r2SCAN+rVV10 gives a (1 1 -2)-oriented monoclinic PbCs2Te3 surface (#12) an IP of 4.2 eV. r2SCAN meta-GGA predicts that FeGaAl (Pmmm) has a heat of formation of -0.2 eV atom⁻¹. r2SCAN meta-GGA predicts that orthorhombic Ni7GeAs2 (#62) has a heat of formation of -0.1 eV atom⁻¹. r2SCAN meta-GGA predicts that tetragonal Sn7Be8VAs16 (#82) has a maximum local magnetic moment of 1.31 Bohr magnetons and a magnetisation μ_0M of 0.00 T. r2SCAN+rVV10, harmonic predicts that half-Heusler RuTaSb has a r2SCAN frequency of the lowest optical mode at Γ (negative values denote imaginary frequencies) of 165 cm^-1, a r2SCAN frequency of the highest-lying Γ phonon before the LO-TO correction of 237 cm^-1, a lowest cell-doubling phonon frequency (r2SCAN, negative if imaginary) of 105 cm^-1, a r²SCAN minimum phonon frequency (negative if imaginary, otherwise set to 0) of 0 cm^-1, a highest lattice vibrational frequency from the r2SCAN meta-GGA of 296 cm^-1 and a ⟨ω_ph⟩ (r2SCAN) of 173 cm^-1. r2SCAN meta-GGA gives orthorhombic HfScSi2 (#38) a bulk elastic modulus of 132 GPa. r2SCAN meta-GGA gives tetragonal TiHfSb (#139) a rigidity modulus of 45 GPa and an E-modulus of 120 GPa. G0W0 from r2SCAN (with r2SCAN's spin-orbit coupling added) gives LaAsS4 (P21/m) a calculated direct QP gap (G₀W₀+SOC) of 2.81 eV and a calculated minimum direct gap minus fundamental gap from G0W0 with spin-orbit coupling of 0.03 eV.